When zinc-blende indium phosphide is calculated with GGA-PBEsol, the calculated lowest direct bandgap is 0.558 eV. Experiment gives it a band gap of 1.34 eV (298 K).
When titanium dioxide(B) in C2/m, monoclinic is calculated with LDA, the calculated lowest direct bandgap is 2.961 eV. In the lab, TiO2 (anatase, I41/amd) shows a smallest direct gap of 3.5 eV.